| formula | symmetry | system | method | remark | result |
|---|---|---|---|---|---|
| tetragonal SrCrNiP2 (strontium chromium nickel phosphide) | I-4m2, No. 119 | (100) face, 7.6-Å-thick slab | GGA-PBEsol | doubtful | density of states within about 0.2 eV of the Fermi energy 0.749 states/eV per atom |
| orthorhombic Sn6PbGeSi4 | C222, No. 21 | - | r²SCAN | - | Pb–neighbour distance averaged over the 4 closest atoms 2.826 Å |
| tetragonal Be4CdTe5 (beryllium cadmium telluride) | I-4m2, No. 119 | - | GGA-PBEsol | - | min. optical phonon freq. at Γ (imag. as negative) 39.69 1/cm |
| Pt2NiCu5 | Pmmm | neutral Cu-on-Pt antisite, 32-atom cell | vdW-DF-cx | - | density of states within about 0.4 eV of the Fermi energy 0.846 states/eV per atom |
| trigonal TiSnS2Se2 | P-3m1, No. 164 | neutral S_{Sn} center, 54-atom supercell, elemental reference states | r2SCAN+rVV10 | doubtful: it includes the strain energy of another functional's geometry | formation energy 2.1 eV |
| Sr3GeO5 | I4/mcm | Sn substituting for Ge, 1 in 4 | r2SCAN+D3(BJ)-ATM | - | substitution energy 2.3 eV |
| Ti2Ga5 | P4/mbm | (100) surface, 13.6 Å film | GGA-PBEsol | - | density of states within about 0.2 eV of the Fermi energy 0.816 states/eV per atom |
| YCo2P2 | P4/nmm | (100) surface, 5.8 Å film | PBEsol+DMFT | - | maximum long-time d-shell magnetic moment in the paramagnetic phase 0.455 μB; largest instantaneous d-shell magnetic moment 1.478 μB; quasiparticle mass enhancement 1/Z 1.489 |
| AlBAs2 | R3m | - | r²SCAN | - | mean atomic volume 18 Å³/atom |
| antifluorite magnesium methanide | - | Sn_{Mg} center, substituted fraction x = 1/32 | r²SCAN | - | substitution energy 3.6 eV |
| tetragonal PtPd8 intermetallic | I4/mmm, No. 139 | (001) face, 7.8-Å-thick slab | optB88-vdW | doubtful: it includes the strain energy of another functional's geometry | E_surf 1.8 J m-2 |
| monoclinic InAl4As3Sb2 (100) surface | C2, No. 5 | 9.4-Å-thick slab | r²SCAN | doubtful: this method may have relaxed the cell to another structure than the given one | E_vac − E_CBM 4.5 eV |
| Sr2La2CoTe2O12 | R-3 | - | HSE | - | stiffness matrix element C44 51.28 GPa; Poisson's ratio (Voigt–Reuss–Hill average) 0.285; isotropic aggregate V_P 5.364 km/s; polycrystalline transverse sound velocity 2.943 km/s; Debye temperature derived from elastic moduli 414.1 K |
| orthorhombic Co2N (dicobalt nitride) | Pbcn, No. 60 | neutral V_{Co} center, in the nitrogen-rich limit, using a cell of 24 atoms | PET-OMat-S (machine-learned potential) | - | formation energy 0.3 eV |
| In2Se | - | (001) film, about 9 Å thick, with Ag for the outermost In | GGA-PBEsol | - | nearest-neighbor distance averaged over all atoms 2.566 Å; separation of the outermost nuclei along the surface normal 6.079 Å; nearest-neighbour distance from a substitution site to the rest of the slab 2.435 Å |
| W3GaAl3Ge2 | C2 | neutral Al vacancy (next to 3 Ga, 2 Ge and 5 W), 27-atom cell, from the pure elements | GGA-PBEsol | - | formation energy 2.9 eV |
| orthorhombic CsAlH2 (cesium aluminum hydride) | Cmcm, No. 63 | - | PET-OMat-S+D3(BJ) (machine-learned potential) | - | mean atomic volume 23 Å³/atom |
| rhombohedral Cu3TeS3F | R3m, No. 160 | neutral Cu_{i} center, 32-atom supercell, elemental reference states | MACE-MPA-0 (machine-learned potential) | - | formation energy 0.6 eV |
| tetragonal MgLaCu2Al intermetallic | I-4m2, No. 119 | - | PET-OMat-S (machine-learned potential) | - | enthalpy of formation -0.3 eV/atom |
| tetragonal Sr2CoAuN (strontium cobalt gold nitride) | P4/mmm, No. 123 | Fe_{Au} center, substituted fraction x = 1/6 | r²SCAN | doubtful: the cells may be in different spin or electronic states, so their differences needn't come from the stated change | substitution energy 2.8 eV |
| tetragonal LaPdGaN (lanthanum palladium gallium nitride) | P4/nmm, No. 129 | - | SCAN+rVV10 | - | density of states within about 0.4 eV of the Fermi energy 0.322 states/eV per atom |
| Y2RhPd | P4/mmm | neutral Y vacancy, 32-atom cell | r²SCAN | - | density of states within about 0.4 eV of the Fermi energy 0.514 states/eV per atom |
| TiMnIrGe | F-43m | neutral Ge-on-Ir antisite, 32-atom cell | r2SCAN+rVV10 | - | total magnetization of the cell 1 μB; largest on-site spin moment 0.284 μB |
| rhombohedral LuAlB2O6 | R-3, No. 148 | N_{O} center, substituted fraction x = 1/24 | MACE-MPA-0 (machine-learned potential) | - | substitution energy 4.8 eV |